DFT results

crystal  symmetry  case  method  remark  conduction-band effective mass [m₀]
ordered W₀.₅Mo₀.₅SSe  No. 6  -  r2SCAN+rVV10  -  0.61
ordered BiSbS₀.₅Te₀.₅Se₂  No. 6  -  PBE+D3  -  0.26
ordered Cd₀.₂Zn₀.₈O  No. 8  -  PBE+D4  -  0.07
ordered Sc₀.₂₅In₀.₅Al₀.₂₅N  No. 65  -  DFT-PBE  -  0.13
Pb₃STe₂  No. 139  -  PW91  doubtful: the gap is so narrow that the bands may be inverted  0.15
GeHfSn₄N₈  No. 6  -  DFT-r2SCAN  -  0.18
Al₂InB₃As₆  No. 8  -  WC  -  0.11
Sr4Ca4Sn3Ge  Pm  -  RPBE+D3  -  0.21
ordered InSe₀.₅S₀.₅  No. 31  -  DFT-PBEsol  -  0.22
BiSbTe₃  No. 160  atomically thin sheet, 2 layers  PBE+D3(BJ)  -  0.09
ordered Ga₀.₅Al₀.₅P  No. 156  -  WC  -  0.27
ordered W₀.₅Mo₀.₅STe  No. 8  -  r2SCAN+rVV10  -  0.54
Mg2ZnHgSeTe3  Aem2  -  DFT-PBE  -  0.10
ordered HfSn₀.₅Si₀.₂₅Ge₀.₂₅O₄  No. 115  -  DFT-PBE  -  0.47
ordered MgScAl₀.₅Ga₀.₅O₄  No. 6  -  DFT (LDA)  -  0.46
Hf₂TiS₆  No. 12  atomically thin sheet, 2 layers  PBE+D3(BJ)  -  0.55
cadmium chloride (CdCl₂)  No. 166  atomically thin sheet, 1 layer  vdW-DF-cx  -  0.50
HfSi₂GeO₈  No. 2  -  TPSS  -  0.41
germanium phosphide (GeP)  No. 12  atomically thin sheet, 2 layers  DFT (LDA)  -  0.30
SnZnS2  R3m  sheet, 4 layers  rev-vdW-DF2  doubtful: the gap is so narrow that the bands may be inverted  0.55
Se2SiO6  P21/c  -  DFT (LDA)  doubtful  1.16
InGaSSe  R3m  -  DFT (LDA)  -  0.10
KRbHfCl6  F-43m  -  DFT-PBE  doubtful  1.88
CsRbSnCl6  F-43m  -  MS2  -  0.55